Calculated properties

At the PET-OMat-S (machine-learned potential) level, Y incorporated on the Ca sublattice (YCa) in anhydrite (CaSO4) (Cmcm) (1 in 8) shows a substitution energy of -0.38 eV. According to PBE+D3(BJ), Fe incorporated on the Mo sublattice (FeMo) in WMoS2Se2 (P-6m2) (1 in 4) has a substitution energy of 2.81 eV. According to SevenNet-0 (machine-learned potential), F incorporated on the O sublattice (FO) in Mg3O2Se (P-3m1) (1 in 8) has a substitution energy of 0.89 eV. According to PET-OMat-S (machine-learned potential), Si substituting for Be in antifluorite Be2B (Fm-3m) (1 in 32) has a substitution energy of -0.88 eV. At the PBEsol level, B substituting for C in SiC (I4/mmm) (under +2% of biaxial strain in the (001) plane, 1 in 16) shows a substitution energy of 0.87 eV. At the AM05 level, Sn incorporated on the Ge sublattice (SnGe) in ordered Si0.5Ge0.5 (Imm2) (1 in 16) (remark: doubtful: it includes the strain energy of another functional's geometry) shows a substitution energy of 0.34 eV. According to LDA, a substitutional Co impurity (CoAg) (site 1 of 2) in 4H-Ag (P63/mmc) (1 in 36) (remark: doubtful) has a substitution energy of 1.53 eV. At the PET-OMat-S (machine-learned potential) level, Br substituting for Se in Sc2CuS3Se (P-6m2) (1 in 4) (remark: doubtful: it includes the strain energy of another functional's geometry) shows a substitution energy of 0.72 eV. According to PET-OMAD-S (machine-learned potential), Al substituting for Sn in NbSnS2 (P63/mmc) (1 in 8) has a substitution energy of 0.37 eV. At the PET-OMat-S (machine-learned potential) level, C incorporated on the P sublattice (CP) (next to 6 Mn and 3 Ni) in MnNiP (P-62m) (1 in 9) shows a substitution energy of 2.77 eV. At the RPBE level, Ge incorporated on the B sublattice (GeB) in KBBF (KBe2BO3F2) (1 in 4) (remark: doubtful: it includes the strain energy of another functional's geometry) shows a substitution energy of 4.58 eV. According to PBEsol, Ge incorporated on the Al sublattice (GeAl) in B2 RuAl (1 in 16) has a substitution energy of 0.26 eV. At the r2SCAN level, In incorporated on the Si sublattice (InSi) in SrAl2Si2 (P-3m1) (1 in 12) (remark: doubtful: it includes the strain energy of another functional's geometry) shows a substitution energy of 1.05 eV. According to r2SCAN, Te incorporated on the Sb sublattice (TeSb) in CuPt-ordered InAs0.5Sb0.5 (1 in 7) has a substitution energy of -0.03 eV. At the PBE level, Mo incorporated on the Cr sublattice (MoCr) in C15 NbCr2 (Fd-3m) (1 in 16) shows a substitution energy of 0.33 eV. At the PBE level, Li incorporated on the Rh sublattice (LiRh) in IrRhAl4 (I4/mmm) (1 in 4) shows a substitution energy of 2.30 eV. At the PW91 level, Sn incorporated on the P sublattice (SnP) in Al3PSb2 (Cm) (1 in 5) (remark: doubtful: it includes the strain energy of another functional's geometry) shows a substitution energy of 1.99 eV. According to PBEsol, Sb substituting for Si (site 1 of 3) in GeSi9 (I-4) (1 in 27) has a substitution energy of 0.93 eV. At the PBEsol level, Pt incorporated on the Ru sublattice (PtRu) in RuIr (R-3m) (1 in 16) shows a substitution energy of -0.05 eV. At the PBE level, Zr incorporated on the Hf sublattice (ZrHf) (site 5 of 5) in Hf7TiC4N4 (Pmm2) (1 in 14) shows a substitution energy of 0.15 eV. At the SevenNet-0+D3(BJ) (machine-learned potential) level, Pb incorporated on the Bi sublattice (PbBi) (site 2 of 2) in Bi2O2BrCl (Imma) (1 in 8) shows a substitution energy of 0.80 eV. At the PET-OMat-S (machine-learned potential) level, B substituting for C (site 1 of 2) in TaC (P63mc) (1 in 16) shows a substitution energy of 1.14 eV. At the MACE-MPA-0 (machine-learned potential) level, Al substituting for Ge (4-fold site) in Ge5SiN8 (R-3m) (1 in 10) shows a substitution energy of -2.60 eV. At the PET-OMat-S (machine-learned potential) level, Cl incorporated on the S sublattice (ClS) in Ag2S (Cmcm) (under -2.4% of biaxial strain in the (001) plane, 1 in 8) shows a substitution energy of 0.15 eV.